We ran r2SCAN+rVV10 on monoclinic Y4As2TeSe in P2/m, No. 10 and found that its EFG tensor eigenvalue Vzz for Te is 1.13 ×10²¹ V/m², its asymmetry parameter η of the Te EFG tensor is 0.65, its EFG tensor eigenvalue Vzz for Se is -1.04 ×10²¹ V/m² and its asymmetry parameter η of the Se EFG tensor is 0.47.
When trigonal PdZnCuF6 in P-31c, No. 163 is calculated with r2SCAN, the electron band mass is 6.50 m_e.
When LiAgIn2S4 in I-4 is calculated with r2SCAN + spin-orbit coupling, the magnitude of the valence-band spin splitting is 0.00 meV and the spin splitting of the conduction band is 0.00 meV.
When orthorhombic Al4RhMg in Pmma, No. 51 is calculated with r2SCAN, the average interband dielectric loss factor ε″ over the 800–2500 nm band is 35.